Relaxed structures from a DFT study of interstitial Co at the perfect 60° dislocation in Si (Fd-3m)

They can include metastable forms and reference structures, such as a clean host or a free molecule. Learned potentials proposed many of the starting structures, and made any amorphous part.

The defect in the dipole's cell (CoSi576, charge -1, net moment 2 μB), relaxed in r2SCAN:
577
Lattice="18.2425 -18.9558 -1.0481 21.6862 18.9558 0.6063 0 0 15.3992" pbc="T T T"
Si 23.83 -0.4 -0.189
Si 25.972 0.442 -0.206
Si 17.623 -2.759 -0.062
Si 19.842 -16.198 0.017
Si 22.12 -15.396 0.026
Si 22.261 -5.922 0.048
Si 15.473 -3.594 0.007
Si 22.105 -3.557 -0.036
Si 24.314 -2.738 -0.018
Si 15.506 -15.429 0.075
Si 15.653 -13.077 0.141
Si 22.285 -13.029 0.074
Si 24.555 -12.266 0.112
Si 17.857 -12.245 0.092
Si 17.897 -9.886 0.109
Si 24.599 -9.873 0.109
Si 20.107 -9.08 0.083
Si 13.497 -6.827 0.149
Si 20.05 -6.718 0.051
Si 26.843 -6.65 0.12
Si 15.639 -5.946 0.088
Si 29.094 -3.309 0.136
Si 11.287 -3.177 0.144
Si 13.543 -9.144 0.18
Si 26.852 -9.075 0.166
Si 29.094 -5.763 0.183
Si 11.343 -9.875 0.349
Si 31.533 -2.644 0.348
Si 10.88 -0.928 0.331
Si 32.233 -0.337 0.448
Si 9.122 -6.143 0.484
Si 38.776 -0.421 0.504
Si 34.502 0.4 0.519
Si 6.907 -6.789 0.604
Si 9.132 -3.856 0.589
Si 34.974 2.732 0.745
Si 4.97 -2.746 0.758
Si 30.821 3.829 0.899
Si 33.034 6.777 0.889
Si 5.415 -0.409 0.97
Si 7.692 0.312 1.038
Si 1.127 0.421 0.97
Si 30.824 6.117 1.001
Si 29.057 0.911 1.15
Si 8.399 2.619 1.133
Si 28.601 9.858 1.14
Si 28.658 3.161 1.328
Si 10.841 3.288 1.341
Si 10.843 5.741 1.295
Si 26.445 6.818 1.329
Si 13.086 9.055 1.313
Si 26.398 9.137 1.304
Si 24.289 13.074 1.347
Si 17.679 5.908 1.43
Si 24.302 5.937 1.391
Si 13.095 6.63 1.358
Si 19.89 6.71 1.429
Si 19.833 9.073 1.399
Si 15.34 9.855 1.372
Si 22.044 9.881 1.374
Si 15.382 12.249 1.368
Si 22.083 12.242 1.393
Si 17.65 13.025 1.405
Si 24.434 15.426 1.418
Si 15.624 2.724 1.493
Si 22.318 2.749 1.537
Si 17.834 3.544 1.512
Si 24.47 3.583 1.468
Si 17.809 15.396 1.451
Si 20.092 16.194 1.471
Si 13.97 -0.458 1.673
Si 20.539 -0.412 1.721
Si 27.189 -0.294 1.745
Si 16.11 0.387 1.66
Si 22.716 0.406 1.726
Si 18.754 -3.566 1.879
Si 25.544 -3.497 1.94
Si 14.369 -2.807 1.926
Si 20.938 -2.759 1.866
Si 16.54 -16.239 1.978
Si 18.773 -15.395 1.951
Si 18.943 -13.036 2.005
Si 21.179 -12.232 1.999
Si 21.225 -9.866 2.007
Si 16.799 -9.095 2.039
Si 23.462 -9.077 2.023
Si 16.737 -6.742 2.013
Si 23.421 -6.697 1.984
Si 18.921 -5.926 1.967
Si 25.655 -5.882 2.021
Si 12.355 -3.903 2.049
Si 27.785 -2.61 1.995
Si 14.587 -12.261 2.073
Si 14.616 -9.924 2.099
Si 27.976 -9.924 2.11
Si 30.226 -6.626 2.133
Si 12.43 -6.185 2.126
Si 32.513 -5.89 2.242
Si 10.238 -9.162 2.313
Si 32.631 -3.504 2.281
Si 34.972 -2.765 2.346
Si 31.174 0.699 2.274
Si 10.225 -6.861 2.371
Si 35.503 -0.438 2.436
Si 8.11 -2.949 2.549
Si 37.766 0.383 2.458
Si 5.858 -5.968 2.555
Si 5.923 -3.637 2.651
Si 33.974 3.609 2.685
Si 10.834 -0.895 2.776
Si 31.771 2.922 2.769
Si 34.068 5.941 2.78
Si 2.167 -0.393 2.9
Si 4.457 0.412 2.938
Si 8.554 -0.666 2.958
Si 4.961 2.744 2.997
Si 29.729 6.817 2.98
Si 29.701 9.122 3.04
Si 7.302 3.467 3.061
Si 7.425 5.858 3.093
Si 27.556 6.053 3.236
Si 9.711 6.598 3.197
Si 11.962 9.898 3.219
Si 25.307 9.94 3.223
Si 12.149 2.623 3.321
Si 14.287 5.873 3.304
Si 16.522 6.686 3.342
Si 23.195 6.73 3.315
Si 16.48 9.065 3.305
Si 23.135 9.086 3.292
Si 18.715 9.862 3.322
Si 18.759 12.232 3.331
Si 25.334 12.267 3.258
Si 20.998 13.034 3.329
Si 25.569 2.798 3.412
Si 14.397 3.491 3.382
Si 21.182 3.559 3.443
Si 27.655 3.73 3.354
Si 21.011 5.918 3.36
Si 21.164 15.395 3.388
Si 23.407 16.227 3.372
Si 12.684 0.304 3.5
Si 18.998 2.747 3.458
Si 17.22 -0.423 3.627
Si 19.384 0.4 3.618
Si 23.922 -0.391 3.674
Si 26.088 0.484 3.668
Si 22.107 -3.553 3.812
Si 17.631 -2.766 3.794
Si 24.322 -2.739 3.834
Si 19.838 -16.195 3.863
Si 15.483 -15.431 3.908
Si 22.114 -15.388 3.872
Si 22.283 -13.024 3.921
Si 17.852 -12.249 3.938
Si 20.105 -9.081 3.93
Si 20.05 -6.717 3.896
Si 15.638 -5.955 3.942
Si 22.263 -5.92 3.895
Si 15.483 -3.601 3.851
Si 11.209 -2.996 3.859
Si 15.644 -13.077 3.976
Si 24.552 -12.262 3.958
Si 17.894 -9.888 3.956
Si 24.597 -9.871 3.956
Si 26.851 -9.076 4.014
Si 26.838 -6.652 3.968
Si 29.087 -5.768 4.028
Si 29.078 -3.318 3.976
Si 13.546 -9.18 4.057
Si 13.509 -6.87 4.051
Si 11.343 -9.909 4.203
Si 31.499 -2.651 4.189
Si 32.055 -0.315 4.224
Si 9.13 -6.094 4.322
Si 34.395 0.407 4.317
Si 6.918 -6.764 4.45
Si 9.123 -3.795 4.414
Si 38.789 -0.431 4.376
Si 4.994 -2.747 4.623
Si 34.942 2.728 4.576
Si 33.029 6.736 4.745
Si 1.115 0.426 4.823
Si 30.831 3.769 4.784
Si 5.516 -0.421 4.86
Si 30.817 6.069 4.868
Si 7.863 0.291 4.976
Si 8.432 2.625 4.994
Si 28.606 9.878 4.993
Si 10.849 5.744 5.149
Si 26.43 6.865 5.125
Si 26.393 9.174 5.125
Si 10.855 3.295 5.199
Si 24.303 5.945 5.236
Si 13.098 6.631 5.209
Si 13.087 9.054 5.163
Si 19.833 9.073 5.249
Si 15.342 9.85 5.222
Si 22.044 9.882 5.226
Si 15.385 12.24 5.221
Si 22.084 12.244 5.247
Si 24.295 13.068 5.21
Si 15.614 2.723 5.341
Si 28.729 2.996 5.303
Si 24.46 3.59 5.325
Si 17.676 5.905 5.281
Si 19.888 6.707 5.281
Si 17.652 13.014 5.263
Si 17.814 15.379 5.317
Si 24.449 15.424 5.282
Si 20.091 16.187 5.327
Si 22.31 2.756 5.381
Si 17.831 3.538 5.363
Si 13.839 -0.503 5.496
Si 16.007 0.375 5.496
Si 22.711 0.411 5.542
Si 20.548 -0.413 5.552
Si 18.758 -3.569 5.732
Si 20.941 -2.759 5.716
Si 27.236 -0.329 5.657
Si 16.528 -16.231 5.814
Si 18.767 -15.397 5.796
Si 21.176 -12.235 5.848
Si 23.416 -6.703 5.835
Si 18.929 -5.927 5.818
Si 12.283 -3.737 5.811
Si 25.537 -3.51 5.792
Si 14.372 -2.811 5.763
Si 18.939 -13.037 5.854
Si 14.604 -12.276 5.926
Si 21.222 -9.868 5.857
Si 16.804 -9.094 5.889
Si 23.459 -9.082 5.872
Si 16.745 -6.739 5.863
Si 12.382 -6.062 5.941
Si 25.649 -5.892 5.873
Si 27.783 -2.647 5.853
Si 14.632 -9.949 5.957
Si 27.975 -9.921 5.959
Si 30.222 -6.625 5.981
Si 10.242 -9.146 6.149
Si 32.509 -5.888 6.085
Si 32.618 -3.503 6.125
Si 10.216 -6.842 6.207
Si 34.953 -2.767 6.196
Si 35.429 -0.429 6.245
Si 37.726 0.394 6.296
Si 31.378 0.622 6.262
Si 29.087 0.886 6.338
Si 5.874 -5.96 6.41
Si 8.171 -2.949 6.423
Si 5.966 -3.627 6.514
Si 34.018 3.602 6.558
Si 34.086 5.935 6.639
Si 2.152 -0.39 6.732
Si 4.421 0.424 6.749
Si 31.831 2.904 6.654
Si 4.958 2.75 6.836
Si 29.728 6.819 6.831
Si 8.755 -0.724 6.917
Si 7.301 3.482 6.9
Si 7.424 5.868 6.938
Si 29.71 9.126 6.886
Si 9.71 6.603 7.045
Si 27.588 3.904 7.119
Si 27.508 6.183 7.051
Si 23.14 9.087 7.144
Si 11.961 9.899 7.067
Si 25.325 9.913 7.086
Si 25.352 12.251 7.115
Si 12.151 2.591 7.18
Si 14.393 3.48 7.236
Si 14.283 5.864 7.156
Si 21.018 5.916 7.211
Si 16.518 6.68 7.193
Si 23.203 6.733 7.167
Si 16.477 9.059 7.156
Si 18.712 9.855 7.174
Si 18.758 12.223 7.186
Si 20.993 13.03 7.182
Si 21.157 15.391 7.242
Si 23.393 16.231 7.216
Si 19.001 2.747 7.309
Si 25.576 2.796 7.25
Si 21.186 3.556 7.297
Si 17.219 -0.418 7.444
Si 12.746 0.276 7.425
Si 23.816 -0.401 7.508
Si 19.397 0.4 7.45
Si 25.954 0.44 7.486
Si 17.623 -2.76 7.637
Si 19.838 -16.198 7.71
Si 22.117 -15.397 7.721
Si 20.05 -6.716 7.749
Si 22.261 -5.921 7.747
Si 15.473 -3.596 7.706
Si 22.105 -3.557 7.663
Si 24.312 -2.738 7.681
Si 15.531 -15.404 7.769
Si 15.661 -13.06 7.836
Si 22.283 -13.03 7.771
Si 24.553 -12.268 7.81
Si 17.864 -12.235 7.789
Si 17.9 -9.879 7.807
Si 24.596 -9.876 7.807
Si 20.109 -9.077 7.781
Si 13.496 -6.831 7.846
Si 26.837 -6.657 7.819
Si 15.639 -5.948 7.786
Si 29.084 -3.327 7.835
Si 11.287 -3.177 7.844
Si 13.542 -9.149 7.876
Si 26.849 -9.08 7.865
Si 29.085 -5.775 7.882
Si 11.343 -9.882 8.044
Si 10.881 -0.929 8.029
Si 31.512 -2.678 8.054
Si 9.121 -6.142 8.183
Si 32.176 -0.394 8.197
Si 38.773 -0.415 8.22
Si 34.498 0.421 8.211
Si 6.907 -6.788 8.305
Si 9.132 -3.856 8.288
Si 35.012 2.745 8.449
Si 4.971 -2.744 8.457
Si 30.848 3.776 8.642
Si 33.036 6.768 8.581
Si 5.418 -0.409 8.669
Si 7.694 0.312 8.738
Si 1.127 0.419 8.676
Si 30.836 6.078 8.718
Si 28.963 0.949 8.752
Si 8.399 2.619 8.833
Si 28.601 9.859 8.843
Si 28.653 3.194 9.031
Si 10.84 3.287 9.04
Si 10.842 5.74 8.994
Si 26.446 6.816 9.035
Si 13.085 9.052 9.012
Si 26.398 9.135 9.007
Si 24.289 13.072 9.048
Si 17.679 5.908 9.13
Si 24.302 5.937 9.092
Si 13.094 6.628 9.057
Si 19.89 6.708 9.128
Si 19.833 9.071 9.098
Si 15.34 9.851 9.071
Si 22.044 9.879 9.075
Si 15.382 12.243 9.068
Si 22.084 12.24 9.094
Si 17.65 13.019 9.112
Si 24.436 15.424 9.118
Si 15.624 2.723 9.193
Si 22.319 2.75 9.238
Si 17.833 3.544 9.212
Si 24.47 3.584 9.17
Si 17.807 15.388 9.168
Si 20.089 16.197 9.18
Si 13.971 -0.459 9.372
Si 20.541 -0.411 9.424
Si 27.164 -0.304 9.437
Si 16.111 0.386 9.361
Si 22.719 0.407 9.43
Si 18.788 -15.383 9.648
Si 18.754 -3.564 9.579
Si 25.541 -3.497 9.639
Si 14.37 -2.809 9.625
Si 20.939 -2.758 9.566
Si 16.556 -16.207 9.678
Si 18.95 -13.024 9.704
Si 21.184 -12.228 9.697
Si 21.228 -9.861 9.706
Si 16.801 -9.092 9.738
Si 23.463 -9.075 9.722
Si 16.738 -6.74 9.712
Si 23.421 -6.696 9.684
Si 18.922 -5.924 9.667
Si 25.653 -5.884 9.72
Si 12.355 -3.905 9.748
Si 27.781 -2.616 9.693
Si 14.591 -12.258 9.771
Si 14.616 -9.921 9.798
Si 27.973 -9.928 9.809
Si 30.219 -6.636 9.832
Si 12.431 -6.188 9.824
Si 32.507 -5.904 9.942
Si 10.239 -9.165 10.008
Si 32.618 -3.526 9.984
Si 30.932 0.59 9.992
Si 10.225 -6.864 10.068
Si 34.95 -2.765 10.051
Si 35.479 -0.435 10.142
Co 33.196 0.767 10.13
Si 8.111 -2.95 10.249
Si 37.748 0.427 10.154
Si 5.857 -5.964 10.253
Si 5.923 -3.635 10.349
Si 34.008 3.605 10.394
Si 10.835 -0.896 10.475
Si 31.824 2.805 10.493
Si 34.068 5.945 10.474
Si 2.172 -0.394 10.599
Si 4.46 0.411 10.638
Si 8.555 -0.667 10.658
Si 4.958 2.744 10.695
Si 29.733 6.81 10.678
Si 29.703 9.117 10.738
Si 7.3 3.466 10.76
Si 7.423 5.856 10.793
Si 27.561 6.044 10.941
Si 9.71 6.595 10.896
Si 11.959 9.892 10.918
Si 25.307 9.937 10.925
Si 12.148 2.622 11.021
Si 14.286 5.872 11.004
Si 16.521 6.686 11.042
Si 23.195 6.728 11.016
Si 16.479 9.064 11.006
Si 23.135 9.084 10.993
Si 18.715 9.857 11.023
Si 18.761 12.225 11.032
Si 25.335 12.265 10.958
Si 20.998 13.032 11.029
Si 25.571 2.798 11.114
Si 14.396 3.49 11.082
Si 21.181 3.558 11.143
Si 27.662 3.718 11.074
Si 21.011 5.917 11.06
Si 21.167 15.393 11.089
Si 23.409 16.226 11.071
Si 12.684 0.303 11.2
Si 18.998 2.747 11.158
Si 17.221 -0.423 11.328
Si 19.385 0.401 11.32
Si 23.932 -0.387 11.378
Si 26.101 0.489 11.377
Si 22.111 -3.548 11.513
Si 17.631 -2.765 11.494
Si 24.326 -2.736 11.535
Si 19.838 -16.194 11.563
Si 15.556 -15.362 11.622
Si 22.114 -15.389 11.573
Si 22.282 -13.025 11.621
Si 17.876 -12.22 11.639
Si 20.115 -9.069 11.63
Si 20.055 -6.708 11.597
Si 15.638 -5.954 11.642
Si 22.267 -5.914 11.595
Si 15.484 -3.6 11.551
Si 11.21 -2.997 11.557
Si 15.672 -13.026 11.682
Si 24.551 -12.265 11.659
Si 17.906 -9.868 11.657
Si 24.595 -9.874 11.656
Si 26.847 -9.081 11.714
Si 26.832 -6.66 11.668
Si 29.077 -5.782 11.727
Si 29.065 -3.34 11.674
Si 13.547 -9.181 11.757
Si 13.509 -6.87 11.751
Si 11.341 -9.907 11.9
Si 31.467 -2.677 11.877
Si 31.976 -0.355 11.854
Si 9.13 -6.096 12.021
Si 34.451 0.55 12.025
Si 6.917 -6.76 12.146
Si 9.124 -3.797 12.113
Si 38.78 -0.421 12.059
Si 4.996 -2.746 12.323
Si 35.039 2.829 12.304
Si 33.029 6.739 12.439
Si 1.112 0.426 12.515
Si 30.854 3.74 12.466
Si 5.518 -0.42 12.559
Si 30.823 6.048 12.556
Si 7.864 0.29 12.675
Si 8.431 2.625 12.694
Si 28.603 9.884 12.685
Si 10.848 5.744 12.849
Si 26.433 6.857 12.829
Si 26.395 9.168 12.826
Si 10.855 3.294 12.899
Si 24.303 5.944 12.937
Si 13.097 6.63 12.909
Si 13.086 9.053 12.863
Si 19.833 9.071 12.95
Si 15.341 9.85 12.924
Si 22.045 9.88 12.925
Si 15.384 12.239 12.922
Si 22.086 12.241 12.945
Si 24.296 13.068 12.909
Si 15.613 2.723 13.04
Si 28.753 2.97 13.015
Si 24.458 3.588 13.026
Si 17.675 5.905 12.982
Si 19.888 6.706 12.981
Si 17.652 13.013 12.959
Si 17.814 15.379 13.006
Si 24.452 15.423 12.981
Si 20.09 16.193 13.02
Si 22.309 2.755 13.081
Si 17.829 3.538 13.062
Si 13.838 -0.503 13.196
Si 16.006 0.375 13.195
Si 22.718 0.411 13.245
Si 20.553 -0.412 13.254
Si 18.76 -3.567 13.432
Si 20.943 -2.758 13.417
Si 27.267 -0.319 13.369
Si 16.542 -16.226 13.526
Si 18.778 -15.395 13.503
Si 23.418 -6.701 13.535
Si 18.931 -5.924 13.518
Si 12.283 -3.737 13.511
Si 25.54 -3.507 13.493
Si 14.371 -2.811 13.463
Si 18.943 -13.034 13.556
Si 14.61 -12.263 13.633
Si 21.179 -12.233 13.551
Si 21.224 -9.866 13.558
Si 16.808 -9.087 13.591
Si 23.461 -9.08 13.573
Si 16.747 -6.735 13.564
Si 12.382 -6.062 13.641
Si 25.651 -5.89 13.573
Si 27.787 -2.644 13.553
Si 14.635 -9.939 13.662
Si 27.975 -9.921 13.659
Si 30.222 -6.623 13.681
Si 10.242 -9.147 13.848
Si 32.508 -5.882 13.786
Si 32.617 -3.493 13.813
Si 10.216 -6.843 13.907
Si 34.952 -2.753 13.873
Si 35.424 -0.412 13.929
Si 31.405 0.632 13.905
Si 37.726 0.401 13.977
Si 5.874 -5.959 14.109
Si 8.172 -2.95 14.123
Si 29.122 0.87 14.104
Si 5.966 -3.627 14.214
Si 31.854 2.916 14.342
Si 34.033 3.644 14.261
Si 34.087 5.966 14.343
Si 2.15 -0.388 14.426
Si 4.42 0.423 14.447
Si 4.958 2.75 14.538
Si 29.724 6.829 14.508
Si 8.754 -0.725 14.617
Si 7.301 3.482 14.601
Si 7.423 5.868 14.638
Si 29.706 9.134 14.574
Si 9.71 6.604 14.745
Si 27.596 3.884 14.819
Si 27.514 6.167 14.752
Si 23.14 9.087 14.843
Si 11.961 9.9 14.768
Si 25.325 9.915 14.784
Si 25.352 12.252 14.814
Si 12.151 2.591 14.879
Si 25.577 2.793 14.948
Si 14.393 3.48 14.935
Si 14.283 5.864 14.856
Si 21.018 5.916 14.911
Si 16.517 6.681 14.893
Si 23.203 6.732 14.866
Si 16.477 9.06 14.857
Si 18.712 9.856 14.873
Si 18.758 12.223 14.882
Si 20.994 13.031 14.877
Si 21.159 15.392 14.933
Si 23.394 16.232 14.912
Si 19 2.747 15.008
Si 21.185 3.556 14.996
Si 17.219 -0.418 15.143
Si 12.745 0.276 15.124
Si 19.396 0.4 15.149
